(100) silicon with a 2×1 dimer reconstruction and every dimer atom singly H-terminated, etch step (*Si)2(*SiH)Si• + CH2F2(g) → (*Si)2(*SiH)SiF + CH2F(g) (the dangling bond taking F from CH2F2), in-plane cell area of 1.18 nm² | RPBE//r2SCAN+rVV10 (remark: not checked against measurements) | binding energy of the reactant to the surface (negative if bound): 0.12 eV | ΔE (separated reactants → separated products): -0.50 eV | ΔE_rxn from isolated reactants to adsorbed products (before desorption): -0.35 eV | desorption energy E_des of the volatile product: -0.16 eV
gaseous CHF2I, name: difluoroiodomethane | binary-encounter-Bethe (BEB) theory on G0W0 levels//ωB97X-D3(BJ) (remark: not checked against measurements) | electron energy E_max at peak ionization cross section: 78 eV
gas-phase ligand exchange Ta((CH3)3CN)(N(CH3)2)3 + SiH2Cl2 → Ta((CH3)3CN)(N(CH3)2)2Cl + SiH2ClN(CH3)2 | PBE0-D3(BJ)//ωB97X-D3(BJ) (remark: not checked against measurements) | enthalpy of the singlet transition state for step 2 of 2 relative to the separated reactants at 298 K: -9.4 kJ/mol
CO-precovered Ir(211) (4.4 CO per nm²) with adsorbed C₂H₄, A = 1.82 nm² | optB88-vdW//rev-vdW-DF2 (remark: the same calculation in rev-vdW-DF2 missed its lab check on clean surfaces; the clean surface's cell may differ in width) | weakening of adsorption relative to the clean surface (positive if weaker): 0.27 eV
gaseous Pt(OH)(hfac), name: (hexafluoroacetylacetonato)(hydroxo)platinum | G0W0@ωB97X-D3(BJ)//ωB97X-D3(BJ) (remark: not checked against measurements) | ionisation energy of occupied level 1, counted from the highest, degenerate levels grouped: 9.3 eV | ionisation energy of occupied level 2, counted from the highest, degenerate levels grouped: 9.7 eV | ionisation energy of occupied level 3, counted from the highest, degenerate levels grouped: 10.0 eV | ionisation energy of occupied level 4, counted from the highest, degenerate levels grouped: 10.2 eV | ionisation energy of occupied level 5, counted from the highest, degenerate levels grouped: 11.1 eV | ionisation energy of occupied level 6, counted from the highest, degenerate levels grouped: 11.7 eV
N-vacancy defect near the interface between Si₃N₄ and GaN(1-100), d = 5.2 Å from interface 2 into a-Si₃N₄, local coordination 3 × Si | HSE06 (remark: one site in one model; one charge is only metastable; this method missed its lab check; includes rebonding) | vertical transition level relative to the valence band maximum of GaN, q = 0 → +1: 1.90 eV | reorganisation energy released in charge state +1 after vertical charge transition from 0: 2.02 eV | mass-weighted distortion ΔQ (+1/0): 14.4 amu^½ Å
W-substituted TiO₂ (rutile phase, 2 W replacing Ti, 1 Ti vacancy, 16 f.u. cell), lowest arrangement found, stress-free, space group Fmmm, the ideal rutile cell's axes a ≤ b, single domain at 0 K and fixed strain | r2SCAN+rVV10 with PBEsol's Born charges and ε∞ (remark: this method missed its lab check; functionals disagree on whether it's polar; undoped rutile TiO2 comes out much too soft) | effective dielectric constant along the c axis over a ±1 MV/cm field range: 204 | polarization change ΔP along c under an applied field of 1 MV/cm: 17.95 μC/cm² | dielectric energy density at an applied field of 1 MV/cm in the c direction: 7.10 J/cm³
clean (100) surface of TiN, one impact of a neutral 25 eV F atom, incident along the normal, aimed at a point 0.1 Å from the highest Ti atom, on a line that passes 0.10 Å from Ti 0.2 Å below the top and 0.10 Å from N 2.2 Å below the top, slab at 0 K, at the moment of the greatest force on the projectile | PBEsol on r2SCAN geometries (remark: not checked against measurements; one trajectory, not a mean) | potential energy V (zero for the slab at rest with the projectile far away): 18.63 eV
amorphous 5:1:3 indium-gallium-zinc oxide, O atom (bonded to 2 In and 2 Zn at 1.99 to 2.27 Å) (the lower in coupling of 2 such), no defects, quench #5 | HSE06 on r2SCAN geometries (remark: such values missed their lab check; a learned potential made the glass) | C_Q(¹⁷O): -1.62 MHz
MgO, substitutional Ni impurity at the Mg site (Ni_Mg), charge +2, atom: O with 1 Ni at 1.93 Å and 5 Mg at 2.12 to 2.35 Å, 1.9 Å from the defect | r2SCAN ΔSCF (remark: such values missed their lab check; less sure, as charge may have moved towards the hole) | ΔBE(O 1s) vs. defect-free bulk: 1.13 eV | screening contribution to the O 1s binding-energy shift with respect to the pristine crystal: -0.91 eV
NbSi2 (P6222), Au migration by the vacancy mechanism, on Nb's site, paired with a vacancy of Nb | optB86b-vdW on r2SCAN geometries (remark: not checked against measurements; an upper bound; activation energies built on it missed their lab check) | energy barrier for migration parallel to [001]: 4.90 eV | upper bound on the migration barrier for three-dimensional diffusion: 5.26 eV | energy of the highest solute–vacancy exchange transition state above the lowest-energy solute–vacancy pair: 1.12 eV
reaction of Sn(CH₃O)₃(CH₃) with CH₃OH to form Sn(CH₃O)₄ and CH₄ in the gas phase | PW6B95-D3(BJ)//ωB97X-D3(BJ) (remark: the same calculation in ωB97M-V missed its lab check on activation energies) | H(TS) − H(separated reactants) at 298 K on the singlet (S = 0) surface: 123.7 kJ/mol
wet-etch step in which H₃PO₄ in water breaks the Si-O bond of the SiO₂ cluster model Si(OSiH₃)₂Cl-OSiH₃, 3 additional explicit water molecules, 1 M etchant, associative mechanism | ωB97M-V/C-PCM//B3LYP-D4 (remark: this method missed its lab check) | G(adduct intermediate) − G(separated reactants) at 25 °C: 36.5 kJ/mol
gas-phase dissociation PH(NEtMe)2 → PH(NEtMe) + NEtMe | r2SCAN-D4//ωB97X-D3(BJ) (remark: not checked against measurements) | bond dissociation energy D_0: 2.49 eV
gaseous Cu(OAc), name: (acetato)copper | G0W0@ωB97X-D3(BJ)//ωB97X-D3(BJ) (remark: not checked against measurements) | ionisation energy of occupied level 1, counted from the highest, degenerate levels grouped: 8.9 eV | ionisation energy of occupied level 2, counted from the highest, degenerate levels grouped: 10.0 eV | ionisation energy of occupied level 3, counted from the highest, degenerate levels grouped: 10.1 eV | ionisation energy of occupied level 4, counted from the highest, degenerate levels grouped: 10.3 eV | ionisation energy of occupied level 5, counted from the highest, degenerate levels grouped: 11.0 eV | ionisation energy of occupied level 6, counted from the highest, degenerate levels grouped: 11.2 eV
RuCp2 adsorbed on bare 4H-SiC(11-20), coverage 0.93 per nm², intact | r2SCAN+rVV10 (remark: partly dissociated, with a bond stretched by over 18%) | Bader net charge on the adsorbed molecule or its fragments: -0.51 e | vacuum level shift ΔE_vac due to adsorption: -1.40 eV
α-AlF3(01-12) with one added AlF3 unit, reaction Al(dmae)* + 2 F* → AlF2(dmae)(g) (dmae = 2-dimethylaminoethoxide) at the added Al atom (originally bonded to 5 F), 1.92 nm² cell | rev-vdW-DF2//r2SCAN+rVV10 (remark: not checked against measurements) | ΔE_des of the etch product: 3.02 eV
amorphous Ga-Zn-O with Ga:Zn = 1:1, O atom (neighbours Ga at 1.86 Å (which has 4 O), Ga at 1.86 Å (5 O), Zn at 2.21 Å (4 O), Zn at 2.27 Å (5 O); 2.61 Å from the defect) at an O vacancy (charge +2; the missing O was bonded to 2 Ga and 1 Zn; nearest metals Zn at 1.5 Å, Ga at 2.1 Å, Ga at 2.9 Å, Zn at 3.1 Å and Ga at 3.3 Å) | r2SCAN ΔSCF (remark: not checked against measurements; a learned potential made the glass; includes a lasting rearrangement of the glass; without the cell's charged background, about 0.2 eV higher per unit of positive charge) | O 1s core-level binding energy shift relative to the O average in the defect-free film: 0.15 eV
bilayer of GaSe-type GaInS2 (S-Ga-In-S from the bottom) on GaSe in AbbA CbbC stacking, site order bottom to top, uppercase = anion, coherently strained layers | r2SCAN+rVV10 (remark: not checked against measurements) | relative stacking energy (reference: AbbA BaaB): 1.32 meV per unit cell | distance from the top atomic plane of the lower layer to the bottom atomic plane of the upper layer: 3.199 Å | change in electrostatic potential from the bottom vacuum to the top vacuum: -393.5 mV | rigid-layer shear (C) mode frequency: 14.4 cm⁻¹ | wavenumber of the rigid-layer breathing mode: 24.8 cm⁻¹ | electron transfer between the layers (positive when the upper layer gains electrons): 0.52 ×10¹² cm⁻²
low quartz (SiO₂), substitutional Zr impurity at the Si site paired with a substitutional Zr impurity at the Si site (Zr_Si–Zr_Si), M_tot = 0 μ_B at q = 0, M_tot = 1 μ_B at q = -1, metastable state at q = 0 | DD-r2SCAN + one-dimensional multiphonon theory with HSE06 coupling (remark: the same atoms are lower as another defect; the pair isn't bound at some charges; the carrier changes its orbital on the way; from an extrapolated curve; near or past the s-wave limit, so it only shows fast capture; such values missed their lab check badly, and real capture can be far faster) | direct NMP electron capture cross section, 300 K, charge state 0: 1.3e-13 cm²
amorphous In-Ga-O with In:Ga = 1:5, O atom (bonded to 3 Ga; 3.87 Å from the defect) at an O vacancy holding one H (charge -1; as H on metal; the missing O was bonded to 3 Ga; nearest metals Ga at 2.0 Å, Ga at 2.2 Å, Ga at 2.2 Å, Ga at 3.4 Å and In at 3.5 Å) | LAK on r2SCAN geometries (remark: such values missed their lab check; a learned potential made the glass; it may ionize in a larger cell; metals trap two of the electrons, and in HSE06 such forms are almost never as stable as charge +1) | C_Q(¹⁷O): 5.53 MHz
AlN(10-10) with F singly capping each top Al and H singly capping each top N, after replacing 2.2 N per nm² with 3 F each, cell area 0.93 nm² | r2SCAN+rVV10 (remark: a rebuilt layer, which a real surface needn't reach; from a provisional projection) | bond-averaged ICOHP after modification between a lifted surface Al bound to 1 added F and the N neighbours to which it is still back-bonded: -6.31 eV
perovskite SrTiO₃:Na,Nb (1 Na_Sr + 1 Nb_Ti per 8 f.u.), one SQS supercell, lattice and ions fully relaxed | r2SCAN+rVV10 (remark: not checked against measurements) | energy measured from the phase-separated perovskites 0.875 SrTiO₃ + 0.125 NaNbO₃: 38.2 meV per formula unit
monoclinic HfO₂(-111) hydroxylated to 2.3 bridged and 2.3 terminal OH groups/nm², Al atom (bonded to 3 N, and to O of the surface) of intact adsorbed Al(NMe2)3, coverage = 0.76/nm2 | r2SCAN+rVV10 | smallest bond length d(Al–N): 1.83 Å | largest bond length d(Al–N): 1.96 Å | adsorbate–surface Al–O bond length: 1.81 Å | height along the surface normal, measured from the adsorbate-free slab's topmost heavy atom: 0.9 Å
*SiH₂(CH₃)₂ → *SiH(CH₃)₂ + *H over Pt(111) | harmonic transition-state theory on optB88-vdW//rev-vdW-DF2 (remark: the same calculation in rev-vdW-DF2 missed its lab check on barriers; it probably has a faster way to split; no saddle was found on the path; a reactant or product has no intact minimum) | 300 °C reverse rate constant per site at unit coverages, log10(k/s⁻¹): 1.2
GaP (F-43m), interstitial sodium at a (110) antiphase domain boundary, boundary laterally shifted from the ideal geometry, q = +1, referenced to the defect's lowest-energy bulk site | HSE06 on r2SCAN geometries (VASP) (remark: not checked against measurements) | relative energy of the site adjacent to 5 Ga and 5 P atoms at a distance of 1.0 Å from the middle of the fault: -0.038 eV | relative energy of the site adjacent to 4 Ga and 6 P atoms at a distance of 2.9 Å from the middle of the fault: -0.102 eV
Ge at the (11-21)[1-100] symmetric tilt grain boundary in hcp Ru, one solute atom per 0.84 nm² | RPBE (remark: only its sign in r2SCAN was checked against measurements) | solute-induced change in the work of separation per solute atom in the Rice-Wang model, lowest-energy site on either fracture surface (negative = embrittling): -1.70 eV
Ti₂AlC (P6₃/mmc), Ar diffusing interstitially, Ar onto Al site with Al pushed out, fastest direction in the (001) plane | RPBE + harmonic transition-state theory on rescaled r2SCAN geometries and vibrations (remark: not checked against measurements; one hop wasn't confirmed by a DFT saddle, so a barrier may be higher; a lower path may have been missed; most of the impurity would be trapped at vacancies, so a measured diffusivity would be lower) | log10 of the diffusion coefficient in m²/s at 100 °C: -12.7 | log10 of the diffusion coefficient in m²/s at 400 °C: -9.7 | log10 of the diffusion coefficient in m²/s at 800 °C: -8.3 | activation energy for diffusion from the Arrhenius slope at 400 °C: 0.49 eV | log10 D0 (D0 in m²/s, T = 400 °C): -6.0
the aqueous half-reaction [TiCl3(OH)(H2O)2] + H⁺ + e⁻ ⇌ [TiCl3(H2O)3] | ωB97M-V/SMD//B3LYP-D4 with no outer waters (remark: this method missed its lab check; the method's mean absolute error on like measurements is 0.49 V) | E⁰ vs. standard hydrogen electrode: 0.48 V
crystalline Fe₂O₃ (R-3c), etch reaction 1/2 Fe2O3(s) + 3 HCOOH(g) → Fe(HCOO)3(g) + 1.5 H2O(g) | ωB97M-V//r2SCAN+rVV10 (remark: only r2SCAN+rVV10 has a lab check's verdict; the last uptake includes an O atom's return to its site) | energy of the overall reaction per atom removed: 0.87 eV
outward diffusion of H at the Si-terminated ZrSi2(021) surface, axes c < a < b, 1.6 H atoms/nm², from its most stable site up to 2.58 Å deep to that on the surface, no tunneling | r2SCAN+rVV10 + harmonic transition-state theory on rescaled rev-vdW-DF2 geometries and vibrations (remark: not checked against measurements; almost no barrier, so only a formal rate) | rate constant at 200 °C expressed as log₁₀(k/s⁻¹): 12.9 | rate constant at 300 °C expressed as log₁₀(k/s⁻¹): 12.9 | rate constant at 400 °C expressed as log₁₀(k/s⁻¹): 12.9
beta-Ga₂O₃, substitutional In impurity at the Ga site paired with a substitutional Mg impurity at the Ga site (In_Ga–Mg_Ga), charge 0, spin 1/2, on the Ga site with 6 O at a mean 2.00 Å and the Ga site with 6 O at a mean 2.00 Å, about C1 symmetry, nucleus: O with 3 Ga at 1.84 to 1.96 Å, 3.05 Å from the atom with the most spin | HSE06 | ¹⁷O A-tensor eigenvalue of smallest magnitude: 0.01 MHz | ¹⁷O HFC principal value Aii (second largest in magnitude): 0.12 MHz | oxygen-17 hyperfine interaction tensor eigenvalue farthest from zero: -11.3 MHz | core contribution to the ¹⁷O Fermi contact term: 2.95 MHz